Computed values

| Crystal | Space group | Case | Functional | Remark | Result | measured |
|---|---|---|---|---|---|---|
| wurtzite AlP | P63mc | Sb substituting for P, 1 in 18 | HSE06@PBE | - | calculated maximum bandgap in the neighbourhood of the Fermi energy 2.463 eV; calculated electronic gap between occupied and empty levels 2.463 eV | undoped AlP (phase not stated): band gap = 2.45 eV (approximate) |
| Mg2SnBr6 | - | neutral Mg vacancy (V(Mg)) in a sheet, 27-atom cell | PBEsol+D3(BJ) | - | calculated maximum bandgap in the neighbourhood of the Fermi energy 2.143 eV; calculated electronic gap between occupied and empty levels 0.653 eV | - |
| Ti3Se2O4 | C2 | neutral O interstitial, 27-atom cell | DFT-PBE | - | calculated maximum bandgap in the neighbourhood of the Fermi energy 1.085 eV; calculated electronic gap between occupied and empty levels 1.085 eV | - |
| Ga2Al2GeO8 | C2/m | neutral O vacancy (next to 1 Ga and 2 Ge), 26-atom cell | PBE0@PBE | - | calculated maximum bandgap in the neighbourhood of the Fermi energy 4.390 eV; calculated electronic gap between occupied and empty levels 4.390 eV | - |
| GeSi2 | P3m1 | P substituting for Ge (site 1 of 4), 1 in 12 | PW91 | - | calculated maximum bandgap in the neighbourhood of the Fermi energy 0.504 eV; calculated electronic gap between occupied and empty levels 0.000 eV | - |
| In2GaAl3N6 | P3m1 | Si incorporated on the N sublattice (Si(N)) (site 6 of 6), 1 in 18 | DFT-PBE | - | calculated maximum bandgap in the neighbourhood of the Fermi energy 0.404 eV; calculated electronic gap between occupied and empty levels 0.000 eV | - |
| Na3OCl | Pm-3m | neutral O vacancy, 40-atom cell | DFT (LDA) | doubtful | calculated maximum bandgap in the neighbourhood of the Fermi energy 1.210 eV | - |
| Cd2HgZnS4 | P3m1 | - | HSE06@PBE | - | calculated maximum bandgap in the neighbourhood of the Fermi energy 1.626 eV; calculated electronic gap between occupied and empty levels 1.626 eV | - |